Simulation summary

trigonal Ca$_{2}$AsI (P3m1, trigonal), sheared by +2.25% between the [0001] and [1$\bar{1}$00] axes by GW (G0W0@PBE) -> calculated bandgap energy 2.9 eV
hexagonal LaPdPb (P$\bar{6}$m2, hexagonal) by SCAN+rVV10 -> heat of formation -0.9 eV atom⁻¹